DFT results

PBE0-D3(BJ)//ωB97X-D3(BJ) predicts that the gas-phase dissociative ionization e⁻ + LaCp2 → LaCp⁺ + Cp + 2 e⁻ (remark: not checked against measurements) has a 0 K thermochemical limit for the reaction of 8.96 eV. ωB97M-V//ωB97X-D3(BJ) predicts that the gas-phase dissociative ionization e⁻ + HfMeF → HfF + CH3⁺ + 2 e⁻ (remark: not checked against measurements; the spin-orbit correction may lower a closed shell slightly too much) has a 0 K thermochemical limit for the reaction of 12.65 eV.